[hybrid DFT (HSE06)] elemental silicon, substitutional Re (ReSi), net spin 1 μB at charge 0 and 0 μB at charge -1 (remark: such values missed their lab check): lattice relaxation energy in charge state 0, starting from the relaxed structure of charge state -1 = 0.05 eV, mean number of phonons emitted (Huang–Rhys factor) on relaxing in charge state 0 from the charge -1 geometry = 1.5, effective vibrational energy ħΩ of the charge 0 state along the 0/-1 configuration coordinate = 36 meV, lattice relaxation energy in charge state -1, starting from the relaxed structure of charge state 0 = 0.06 eV, mean number of phonons emitted (Huang–Rhys factor) on relaxing in charge state -1 from the charge 0 geometry = 1.5, effective vibrational energy ħΩ of the charge -1 state along the 0/-1 configuration coordinate = 37 meV